Simulation summary

## initially bare Cu(110), then modified (added Br: 11.2 per nm²), recoil ejection of Br from the surface, kick along the outward normal to the Br atom, which has 2 Br-Cu bonds to the surface and is outermost, 0.72 nm² cell at 0 K
DFT-r2SCAN results
mean length of its Br–Cu bonds with the surface prior to the kick: 2.33 angstrom
pre-kick Bader charge of the kicked Br: -0.47 e
average Bader charge on the bonded Cu neighbours prior to recoil: 0.59 e

## a-Ga-Zn-O (cation ratio Ga:Zn = 2:1), O atom (neighbours Ga at 1.85 Å (which has 5 O), Ga at 1.94 Å (5 O), Ga at 1.97 Å (5 O)), defect-free, quenched sample 2, 1 eV broadening, energy scale calibrated to ZnO's measured peak
LAK with a full core hole on r²SCAN geometries results
remark: such values missed their lab check; a learned potential made the glass
oxygen K-edge XAS onset (0.25 Mb cross-section threshold): 532.46 eV
O K-edge XAS centroid (528–548 eV): 538.92 eV
oxygen K-edge absorption peak energy (1st of 3 peaks): 534.0 eV
energy position of oxygen K-edge XANES peak 2 of 3: 539.3 eV
position of the 3rd of 3 oxygen K-edge X-ray absorption peaks: 542.5 eV